Simulation summary

Formula; Symmetry; Method; Bulk elastic modulus [GPa]
SrGa2Al; Pnma; PET-MAD-S 1.6 (machine-learned potential); 51
Y2CuGa; Fm-3m; SevenNet-0 (machine-learned potential); 65
cubic Ba2UNiO6; Fm-3m; GGA-PBEsol; 129
Co2ZnSi; Cmmm; r²SCAN; 207
orthorhombic Zr3CoRh2Cu3Si6; F222; MACE-MPA-0 (machine-learned potential); 163
rhombohedral YRhZnCd3; R3m; r²SCAN; 98
Bi2Sb2S3Te3; P2/m; PET-MAD-S 1.6+D3(BJ) (machine-learned potential); 30
triclinic Cd2Zn2Hg2S5Te; P1; Stillinger-Weber (force field); 67
rhombohedral Ca2SCl2; R-3m; rev-vdW-DF2; 25
GaBiTe2; R-3m; GGA-PBEsol; 39
monoclinic Ti3RhCo4Ir4; P2/m; r²SCAN; 218
monoclinic ordered In0.6Ga0.4P0.2As0.8; Cm; SevenNet-l3i5 (machine-learned potential); 53